Formula	Symmetry	System	Theory	Remark	Result	measured
NiAs-type TiSe	-	(11-20) face, 5.0 Å slab	DFT-HSE06	-	computed band gap 0.00 eV	-
YAl<sub>3</sub>C<sub>3</sub>	P6<sub>3</sub>/mmc, No. 194	Zn dopant on an Al site (3-fold site), site fraction 1/24	DFT-PBEsol	-	substitution energy 2.25 eV	-
Ti<sub>5</sub>Ge<sub>3</sub>	P6<sub>3</sub>/mcm, No. 193	Au dopant on a Ti site (15-fold site), site fraction 1/20	vdW-DF-cx	-	density of states within about 0.4 eV of the Fermi level 0.740 states/eV per atom	-
InGa<sub>4</sub>As<sub>4</sub>Sb	Imm2, No. 44	Te dopant on a Sb site, site fraction 1/5	BEEF-vdW	doubtful: it includes the strain energy of another functional's geometry	substitution energy -0.31 eV	-
TaNb<sub>4</sub>Se<sub>2</sub>S<sub>2</sub>	C2/m, No. 12	neutral native S interstitial, 27-atom supercell, referenced to the pure elements	PET-OMat-S (machine-learned potential)	-	formation energy 3.13 eV	-
InAl<sub>2</sub>As<sub>3</sub>	Pmn2<sub>1</sub>, No. 31	(100) face, 6.2 Å slab	GW (G₀W₀@r²SCAN)	-	computed band gap 1.55 eV	-
K<sub>2</sub>TeIBr<sub>3</sub>	Fmm2, No. 42	-	PET-MAD-S 1.6 (machine-learned potential)	-	transverse speed of sound in a polycrystal 1.238 km/s; elastic Debye temperature 122.3 K	-
LaIrSn<sub>3</sub>	I4mm, No. 107	(100) face, 9.5 Å slab	r²SCAN+SOC	-	work function 4.14 eV	-
Ta<sub>2</sub>Pt<sub>9</sub>Ag	P4/mmm, No. 123	neutral vacant Pt site (site 3 of 4), 24 atoms/cell	r²SCAN-L	-	density of states within about 0.4 eV of the Fermi level 0.448 states/eV per atom	-
Co3Ga4	R-3m	(0001) surface, 19.2 Å film	v2-sregTM	-	work function 4.77 eV	-
Mn<sub>2</sub>CoSb	F-43m, No. 216	-	optPBE-vdW	-	density of states within about 0.4 eV of the Fermi level 0.836 states/eV per atom; spin polarisation near the Fermi level 73.64 %; largest spin moment on one atom 3.017 μB	-
Na<sub>4</sub>CoO<sub>4</sub>	P-1, No. 2	N dopant on an O site (site 4 of 4), site fraction 1/16	r²SCAN+rVV10	not the ground state	substitution energy 4.28 eV	-
La4Pt2Pd2AsP3	Imm2	-	DFT-HSE06	-	computed band gap 0.00 eV	-
BaOsCoO<sub>6</sub>	P312, No. 149	-	DFT-PBEsol	-	largest spin moment on one atom 0.430 μB	-
UCu<sub>2</sub>P<sub>2</sub>O<sub>10</sub>	C2/m, No. 12	-	DFT-PBEsol	-	largest spin moment on one atom 0.611 μB	-
Ir<sub>3</sub>ZnGa<sub>2</sub>	P4/mmm, No. 123	Ni dopant on a Zn site, site fraction 1/4	DFT-r2SCAN	-	lattice constant a 3.011 Å; lattice constant c 9.005 Å; mean distance from the doped site to its 8 nearest neighbours 2.602 Å; change in volume per atom -0.561 %	-
ZnSb<sub>2</sub>	P2<sub>1</sub>/c, No. 14	(001) face, 12.9 Å slab	DFT-PBEsol	-	surface energy 0.50 J/m2	-
Au<sub>2</sub>Cu<sub>2</sub>Sn<sub>3</sub>Bi	P3m1, No. 156	neutral Sn on the Au site (next to 3 Bi, 2 Cu and 3 Sn), 32 atoms/cell	DFT-PBEsol	-	density of states within about 0.4 eV of the Fermi level 0.408 states/eV per atom	-
Sc<sub>4</sub>TaS<sub>2</sub>	Cmcm, No. 63	-	DFT-PBEsol	-	density of states within about 0.4 eV of the Fermi level 0.885 states/eV per atom; shear modulus (Hill average) 39.62 GPa; Young's modulus (Hill average) 103.8 GPa; highest zone-centre vibration of the computed cell 370.1 cm⁻¹; Poisson's ratio (Hill average) 0.310; longitudinal speed of sound in a polycrystal 5.279 km/s	-
In<sub>3</sub>Al<sub>2</sub>N<sub>3</sub>P<sub>2</sub>	Cm, No. 8	(010) face, 5.4 Å slab	optB88-vdW	-	ionization potential 4.99 eV	-
Ca<sub>3</sub>V<sub>2</sub>O<sub>8</sub>	C2/m, No. 12	-	DFT (LDA)	-	computed widest gap near the Fermi level 3.328 eV; computed gap between filled and empty levels 3.328 eV	Ca3V2O8 (R3c): optical gap 3.5 eV (fundamental absorption boundary, optical absorption)
Al3BP4	Cm	-	GFN1-xTB (tight binding)	-	bulk modulus 84 GPa	-
W<sub>4</sub>Mo<sub>5</sub>	I4/mmm, No. 139	-	vdW-DF-C09	-	density of states within about 0.2 eV of the Fermi level 0.549 states/eV per atom	-
orthorhombic SiS2	Ibam	C substituting for S, 1 in 24	r²SCAN+D3(BJ)-ATM	-	substitution energy 4.98 eV	-